Computed values

According to DFT (r2SCAN), the (103) surface of alpha-WB (I41/amd) (ending in W over W and B) has a surface energy of 3.26 J/m².
According to r²SCAN+rVV10, Ge8Te7Se (R3m) has an energy above hull of 37 meV/atom, a cohesive energy of 3.35 eV/atom, a density of 6.02 g/cm³ and a formation energy with spin-orbit coupling of -0.047 eV/atom.